Crystal, Symmetry, System, Method, Remark, Result
BiAt, C2/m, "Te substituting for Bi (5-fold site), 1 in 12", r2SCAN+rVV10, -, net spin moment of the cell 0.983 μB; largest spin moment on one atom 0.420 μB
HZO, I41md, "Sc-on-Hf substitution (Sc_{Hf}), substituted fraction x = 1/4", HSE, -, net spin moment of the cell 1 μB
PdF4, I41md, "Au substituting for Pd, 1 in 8", r²SCAN, -, net spin moment of the cell 1 μB; largest spin moment on one atom 0.391 μB
B3 magnesium telluride, -, "Bi-on-Mg substitution (Bi_{Mg}), substituted fraction x = 1/16", PBEsol+D3(BJ), doubtful, net spin moment of the cell 0.249 μB; largest spin moment on one atom 0.065 μB
C40 CrSi2, P6222, "Zn substituting for Si, 1 in 18", BEEF-vdW, "doubtful: the moment doesn't fit the electron count, so bands are partly filled on this k-mesh", net spin moment of the cell 1.19 μB; largest spin moment on one atom 0.239 μB
Rb2MnF5, P4/mmm, "Pb-on-Mn substitution (Pb_{Mn}), substituted fraction x = 1/4", BEEF-vdW, -, net spin moment of the cell 3 μB; largest spin moment on one atom 3.607 μB
monoclinic aluminum niobate, -, "Cd-on-Nb substitution (Cd_{Nb}), substituted fraction x = 1/6", r2SCAN+D3(BJ)-ATM, -, net spin moment of the cell 3 μB; largest spin moment on one atom 1.011 μB
HBiSe2O6, Cmc21, "neutral Bi-on-Se antisite (Bi_{Se}) (site 2 of 2), 60-atom supercell", optB86b-vdW, -, net spin moment of the cell 0.999 μB; largest spin moment on one atom 0.162 μB
silica, P1, "Be-on-Si substitution (Be_{Si}) (site 2 of 4), substituted fraction x = 1/8", r²SCAN, -, net spin moment of the cell 2 μB; largest spin moment on one atom 0.550 μB; median energy of the optical transitions 2.346 eV
Rb2Se2O7, C2/c, "P-on-O substitution (P_{O}) (site 1 of 4), substituted fraction x = 1/28", GGA-PBEsol, -, net spin moment of the cell 1 μB; largest spin moment on one atom 0.491 μB
BaMnS2O8, P321, "neutral O interstitial, 36-atom cell", GGA-PBEsol, -, net spin moment of the cell 15 μB; largest spin moment on one atom 4.269 μB
Hf3TiO8, P-43m, "N-on-O substitution (N_{O}) (3-fold site), substituted fraction x = 1/16", GGA-PBEsol, -, net spin moment of the cell 1 μB; largest spin moment on one atom 0.552 μB